DFT results

According to r²SCAN, monoclinic LaTaO4 has a D_calc of 7.77 g/cm3, an energy relative to the most stable decomposition products of -54 meV atom⁻¹ and an atomization energy per atom of 7.40 eV/atom.

According to r²SCAN, Be2(PO4)F (#1) has a D_calc of 2.86 g/cm3 and an atomization energy per atom of 5.68 eV/atom.

At the r2SCAN+rVV10 level, Cd3Te2Cl2 (#199) shows a D_calc of 5.55 g/cm3, an energy relative to the most stable decomposition products of 73 meV atom⁻¹ and an atomization energy per atom of 2.49 eV/atom.

At the r²SCAN level, YPb3 (#221) shows a D_calc of 10.28 g/cm3, an energy relative to the most stable decomposition products of 17 meV atom⁻¹, an atomization energy per atom of 3.51 eV/atom and an electronic DOS g(E_F) of 0.66 per eV per atom.

According to r²SCAN, Cu2O(SeO4) (#12) has a D_calc of 4.70 g/cm3, an energy relative to the most stable decomposition products of 15 meV atom⁻¹ and an atomization energy per atom of 3.76 eV/atom.

At the optB86b-vdW level, CaBiO2Br (#63) shows a D_calc of 6.12 g/cm3.

At the r2SCAN+D4 level, CuSe2Cl (P21/c) shows a D_calc of 4.52 g/cm3 and an energy relative to the most stable decomposition products of -28 meV atom⁻¹.

At the r2SCAN+rVV10 level, Li2HgSe2 (#156) shows a D_calc of 5.89 g/cm3, an energy relative to the most stable decomposition products of 43 meV atom⁻¹ and an atomization energy per atom of 2.79 eV/atom.